Compound, Space group, System, Theory, Remark, Surface energy [J/m2]
PtCoLa₂Ge₄, Amm2, "(010) surface plane, 6.4 Å thick film", HSE06, doubtful: it includes the strain energy of another functional's geometry, 1.4
HfCu₂Tl₂S₄, C2/m, "(010) surface plane, 3.7 Å thick film", N12, doubtful: it includes the strain energy of another functional's geometry, 0.2
Co₅Nb, Cmmm, "(100) surface plane, 7.1 Å thick film", SCAN+rVV10, doubtful: it includes the strain energy of another functional's geometry, 2.5
PtSrBaGe, R3m, "(112̄0) surface plane, 8.8 Å thick film", HSE12s, doubtful: it includes the strain energy of another functional's geometry, 0.6